compound	space group	case	method	remark	result	measured
Mg4Ti6O4N5	Cmmm	-	r2SCAN	-	average volume per atom 9.9 Å3/atom	-
GaAl3Te6	P21	-	G0W0 with spin-orbit coupling	-	calculated E_gap 2.30 eV	-
Be2Si2C3	P42/nmc	H in an interstitial position	r²SCAN, against HSE06's band edges	-	H⁺ interstitial formation energy at the valence band edge 0.75 eV	-
Na6Sr4CaCdIn6O18	C2	-	r2SCAN	-	heat of formation -2.15 eV per atom	-
AgAlSnSe4	Imma	(211) surface, another cut	r2SCAN	may be polar	E_surf 0.36 J m⁻²	-
Mg10Hg2B18O39	P3m1	-	HSE06	-	calculated E_gap 5.00 eV	-
Zr2CrAl3	R-3m	-	r2SCAN	-	heat of formation -0.47 eV per atom	-
MoGa2	P6222	(0001) face	r2SCAN	perhaps lowered by a distortion	E_surf 1.26 J m⁻²	-
InGa2N3	Cmc21	(010) face	r2SCAN	-	E_surf 1.68 J m⁻²	-
PbZn31Te32	Pm	-	r²SCAN+rVV10	-	average volume per atom 28.5 Å3/atom	-
3C-SiC	F-43m	-	HSE06	-	calculated minimum direct band gap 5.73 eV	smallest direct gap 5.8 eV (3C, X5v-X1c critical point transition, assigned with band calculation, reflectivity)
Ni24Ru3OsZn4	Pm-3m	-	r2SCAN	-	heat of formation -0.01 eV per atom	-
Ta3MoS6	P63/mcm	-	r²SCAN+rVV10	-	heat of formation -1.16 eV per atom	-
InBF4	Pnma	-	r2SCAN	-	clamped-ion permittivity ε∞ computed with the r2SCAN functional 2.49	-
Li2V4O11	C2/m	-	r²SCAN+U+rVV10	-	heat of formation -2.30 eV per atom	-
InNb2MoO6	Amm2	(010) face	r2SCAN	on (010), next to Mo and Nb	r2SCAN H2* dissociation barrier 0.08 eV; transition-state (TS) energy for H2 splitting at the r2SCAN level -0.15 eV; energy of dissociatively adsorbed H2 with adjacent fragments, using the r²SCAN functional -0.38 eV	-
MgPtSi	Pnma	(100) surface, another cut	r2SCAN	-	E_surf 1.15 J m⁻²	-
Bi4Ge5O14(BO3)F	P1	-	r²SCANh	-	calculated minimum direct band gap 4.69 eV; crystal density 6.07 g cm⁻³; decomposition energy ΔEd (compound minus competing phases) 31 meV atom⁻¹	-
SrCaHf2O6	R-3	-	r²SCAN, for its lowest face	-	surface energy γ 0.85 J m⁻²; ionisation potential (IP) of the facet 3.73 eV	-
Tm6Ni3Zn2	I4/mmm	H in an interstitial position	r2SCAN	4f moments left out	binding energy (BE) of one additional H atom 1.07 eV; change in cell volume induced by one extra hydrogen atom 0.9 Å^3; change in total magnetic moment of the cell on adding one H atom 0.00 μ_B	-
AgPO3	P21/c	-	r2SCAN	-	modulus of rigidity 11 GPa; tensile modulus 29 GPa	-
Sb15IF48	Cm	(310) face	r²SCAN+rVV10	perhaps lowered by a distortion	E_surf 0.29 J m⁻²	-
InGa2Te3	C2/m	Cd dopant on an In site	the study of a defect (r²SCAN+rVV10, against HSE06's band edges)	-	formation energy of the defect with the Fermi level at mid-gap, under growth conditions that favour it 0.43 eV	-
ScMgZrNb2Al5	R-3m	-	r2SCAN	-	magnetic moment per atom 0.00 μB/atom	-
Au2Al3Pb	R-3m	-	r2SCAN	-	magnetic moment per atom 0.00 μB/atom	-
LiZn2BO4	Pmn21	-	r2SCAN	-	magnetic moment per atom 0.00 μB/atom	-
Hf9PdZn3Pb	Amm2	-	r²SCAN+rVV10	-	average volume per atom 20.1 Å3/atom	-
Ni2Pt3	P-1	-	r2SCAN	-	bulk modulus 227 GPa	-
CuAu-ordered InAlAs2	-	-	HSE06	-	calculated E_gap 1.47 eV	-
NaRhSi2O6	C2/c	(110) face	r2SCAN	-	E_surf 1.40 J m⁻²	-
Pt3Si	Pnma	-	PBEsol	-	calculated E_gap 0.00 eV	-
LiCu5Pt6O12	P2/m	(013) surface	r2SCAN	-	r2SCAN molecular adsorption energy of H2O -1.38 eV	-